DFT results

- Ta-Mo-Cr compound TaMo2Cr (P4mm, no. 99): DFT (r2SCAN) principal component of the electric field gradient at the tantalum site 3.15 ×10²¹ V/m², EFG asymmetry parameter η at the Ta site 0.00, absolute value of eQV_zz/h at the tantalum nucleus 241 MHz, highest Ta NQR frequency 51.7 MHz, principal component of the electric field gradient at the chromium site -1.08 ×10²¹ V/m², EFG asymmetry parameter η at the Cr site 0.00
- Mg-Pd-Au-Sn compound Mg5PdAu2Sn2 (P4/mbm, no. 127): DFT (r2SCAN) principal component of the electric field gradient at the palladium site -7.91 ×10²¹ V/m², EFG asymmetry parameter η at the Pd site 0.00, absolute value of eQV_zz/h at the palladium nucleus 126 MHz, highest Pd NQR frequency 37.9 MHz
- Pr-Mn-Al compound PrMn4Al8 (I4/mmm, no. 139): DFT (r2SCAN) principal component of the electric field gradient at the manganese site -3.17 ×10²¹ V/m², EFG asymmetry parameter η at the Mn site 0.56, absolute value of eQV_zz/h at the manganese nucleus 25.3 MHz, highest Mn NQR frequency 7.19 MHz
- MnAl2Se2S2 (C2, no. 5): DFT (r2SCAN) principal component of the electric field gradient at the manganese site -2.26 ×10²¹ V/m², EFG asymmetry parameter η at the Mn site 0.77, absolute value of eQV_zz/h at the manganese nucleus 18.1 MHz, highest Mn NQR frequency 4.96 MHz, principal component of the electric field gradient at the selenium site -13.5 ×10²¹ V/m², EFG asymmetry parameter η at the Se site 0.69
- L12 PdAu3 (Pm-3m): DFT (r2SCAN) principal component of the electric field gradient at the palladium site 0.00 ×10²¹ V/m²
- Ag3NiCl6 (R-3): r²SCAN+U principal component of the electric field gradient at the silver site -0.84 ×10²¹ V/m², EFG asymmetry parameter η at the Ag site 0.99
- Ca2LaGeN (P4/mmm, no. 123): DFT (r2SCAN) principal component of the electric field gradient at the calcium site -8.53 ×10²¹ V/m², EFG asymmetry parameter η at the Ca site 0.01, absolute value of eQV_zz/h at the calcium nucleus 8.41 MHz, highest Ca NQR frequency 1.80 MHz, principal component of the electric field gradient at the lanthanum site -28.1 ×10²¹ V/m², EFG asymmetry parameter η at the La site 0.00
- KCr2F12 (P-1): r²SCAN+U+rVV10 principal component of the electric field gradient at the potassium site 0.69 ×10²¹ V/m², EFG asymmetry parameter η at the K site 0.24, absolute value of eQV_zz/h at the potassium nucleus 1.01 MHz, highest K NQR frequency 0.511 MHz, principal component of the electric field gradient at the chromium site 6.03 ×10²¹ V/m², EFG asymmetry parameter η at the Cr site 0.16
- LiBi3O4At2 (Amm2, no. 38): DFT (r2SCAN) principal component of the electric field gradient at the lithium site 0.28 ×10²¹ V/m², EFG asymmetry parameter η at the Li site 0.02, absolute value of eQV_zz/h at the lithium nucleus 0.269 MHz, highest Li NQR frequency 0.135 MHz, principal component of the electric field gradient at the oxygen site -5.62 ×10²¹ V/m², EFG asymmetry parameter η at the O site 0.28
- Ba-Y-Mg compound BaYMg6 (P-6m2, no. 187): DFT (r2SCAN) principal component of the electric field gradient at the barium site 0.49 ×10²¹ V/m², EFG asymmetry parameter η at the Ba site 0.00, absolute value of eQV_zz/h at the barium nucleus 2.82 MHz, highest Ba NQR frequency 1.41 MHz, principal component of the electric field gradient at the yttrium site 3.88 ×10²¹ V/m², EFG asymmetry parameter η at the Y site 0.00
- Ti-Ta-W compound Ti2Ta4W3 (P-3m1, no. 164): DFT (r2SCAN) principal component of the electric field gradient at the titanium site -0.60 ×10²¹ V/m², EFG asymmetry parameter η at the Ti site 0.00, absolute value of eQV_zz/h at the titanium nucleus 3.61 MHz, highest Ti NQR frequency 0.774 MHz
- La-Ru-Ir-Au compound La6RuIrAu2 (P21/c, no. 14): DFT (r2SCAN) principal component of the electric field gradient at the ruthenium site 3.41 ×10²¹ V/m², EFG asymmetry parameter η at the Ru site 0.58, absolute value of eQV_zz/h at the ruthenium nucleus 37.9 MHz, highest Ru NQR frequency 10.8 MHz
- strontium titanium iridium oxide Sr2TiIrO6 (Fm-3m, no. 225): DFT (r2SCAN) principal component of the electric field gradient at the strontium site 0.00 ×10²¹ V/m², principal component of the electric field gradient at the titanium site 0.00 ×10²¹ V/m², principal component of the electric field gradient at the iridium site 0.00 ×10²¹ V/m², principal component of the electric field gradient at the oxygen site 8.07 ×10²¹ V/m², EFG asymmetry parameter η at the O site 0.00, absolute value of eQV_zz/h at the oxygen nucleus 5.00 MHz
- LiZn(CO3)(OH) (Pmn21, no. 31): DFT (r2SCAN) principal component of the electric field gradient at the carbon site 2.97 ×10²¹ V/m², EFG asymmetry parameter η at the C site 0.08
- Mg-Ir-In compound Mg2IrIn3 (P63/mmc, no. 194): DFT (r2SCAN) principal component of the electric field gradient at the magnesium site 0.05 ×10²¹ V/m², EFG asymmetry parameter η at the Mg site 0.00, absolute value of eQV_zz/h at the magnesium nucleus 0.238 MHz, highest Mg NQR frequency 0.071 MHz, principal component of the electric field gradient at the indium site -13.3 ×10²¹ V/m², EFG asymmetry parameter η at the In site 0.86
- K3LiZr3S8 (R-3m): DFT (r2SCAN) principal component of the electric field gradient at the potassium site -2.25 ×10²¹ V/m², EFG asymmetry parameter η at the K site 0.76, absolute value of eQV_zz/h at the potassium nucleus 3.28 MHz, highest K NQR frequency 1.79 MHz, principal component of the electric field gradient at the lithium site 0.011 ×10²¹ V/m², EFG asymmetry parameter η at the Li site 0.00
- Ba3Rh2In2 (Pbcm): DFT (r2SCAN) principal component of the electric field gradient at the rhodium site 7.04 ×10²¹ V/m², EFG asymmetry parameter η at the Rh site 0.81
- Mn-Pd-Cu-In compound Mn2Pd3CuIn2 (R3m, no. 160): DFT (r2SCAN) principal component of the electric field gradient at the copper site 0.28 ×10²¹ V/m², EFG asymmetry parameter η at the Cu site 0.00, absolute value of eQV_zz/h at the copper nucleus 1.51 MHz, highest Cu NQR frequency 0.753 MHz
- Ti2CoIr2CuGa2 (P-4m2, no. 115): DFT (r2SCAN) principal component of the electric field gradient at the titanium site -0.46 ×10²¹ V/m², EFG asymmetry parameter η at the Ti site 0.95, absolute value of eQV_zz/h at the titanium nucleus 2.72 MHz, highest Ti NQR frequency 0.526 MHz, principal component of the electric field gradient at the cobalt site 0.15 ×10²¹ V/m², EFG asymmetry parameter η at the Co site 0.00
- Sc2IrGa3 (P63/mmc): DFT (r2SCAN) principal component of the electric field gradient at the scandium site 0.82 ×10²¹ V/m², EFG asymmetry parameter η at the Sc site 0.00, absolute value of eQV_zz/h at the scandium nucleus 4.37 MHz, highest Sc NQR frequency 0.936 MHz, principal component of the electric field gradient at the gallium site -6.75 ×10²¹ V/m², EFG asymmetry parameter η at the Ga site 0.14
- cesium bismuth fluoride Cs3BiF8 (P63mc, no. 186): DFT (r2SCAN) principal component of the electric field gradient at the cesium site -4.88 ×10²¹ V/m², EFG asymmetry parameter η at the Cs site 0.10, absolute value of eQV_zz/h at the cesium nucleus 0.405 MHz, highest Cs NQR frequency 0.087 MHz, principal component of the electric field gradient at the bismuth site -5.21 ×10²¹ V/m², EFG asymmetry parameter η at the Bi site 0.00
- Mn3Al2Si3O12 garnet: r²SCAN+U principal component of the electric field gradient at the manganese site -3.76 ×10²¹ V/m², EFG asymmetry parameter η at the Mn site 0.24, absolute value of eQV_zz/h at the manganese nucleus 30.0 MHz, highest Mn NQR frequency 8.90 MHz, principal component of the electric field gradient at the aluminum site 0.61 ×10²¹ V/m², EFG asymmetry parameter η at the Al site 0.00
- gold niobium sulfide AuNbS2 (P-6m2, no. 187): DFT (r2SCAN) principal component of the electric field gradient at the niobium site -6.20 ×10²¹ V/m², EFG asymmetry parameter η at the Nb site 0.00, absolute value of eQV_zz/h at the niobium nucleus 48.0 MHz, highest Nb NQR frequency 8.00 MHz, principal component of the electric field gradient at the sulfur site 5.38 ×10²¹ V/m², EFG asymmetry parameter η at the S site 0.00
- C12H34Gd2N2O26P4 (P-1): r²SCAN+rVV10 principal component of the electric field gradient at the nitrogen site -3.52 ×10²¹ V/m², EFG asymmetry parameter η at the N site 0.29, absolute value of eQV_zz/h at the nitrogen nucleus 1.74 MHz, highest N NQR frequency 1.43 MHz, principal component of the electric field gradient at the gadolinium site 10.8 ×10²¹ V/m², EFG asymmetry parameter η at the Gd site 0.45